Compound, Symmetry, Functional, Result
C8H12Br2O, P-1, r2SCAN+rVV10, "electrons per atom (filled shells, Br 4p) 5.1; band centre from the valence band top (filled shells, Br 4p) -1.36 eV"
CeI3Br, Cmcm, r2SCAN+rVV10, "electrons per atom (filled shells, Ce 5d) 2.1; electrons per atom (filled shells, Ce 4f) 1.1; band centre from the valence band top (filled shells, Ce 4f) -0.83 eV; electrons per atom (filled shells, I 5p) 5.1; band centre from the valence band top (filled shells, I 5p) -1.41 eV; electrons per atom (filled shells, Br 4p) 5.2"
La3Mg2Ga, "P-3m1, No. 164", r2SCAN, "electrons per atom (filled shells, La 5d) 2.6; band centre from the Fermi level (filled shells, La 5d) -1.25 eV; electrons per atom (filled shells, La 4f) 0.1; band centre from the Fermi level (filled shells, La 4f) -0.73 eV; electrons per atom (filled shells, Ga 4s) 1.3; band centre from the Fermi level (filled shells, Ga 4s) -5.80 eV"
Rb6ZnFeO5, "Cm, No. 8", r2SCAN+U, "electrons per atom (filled shells, O 2p) 5.3; band centre from the valence band top (filled shells, O 2p) -1.82 eV"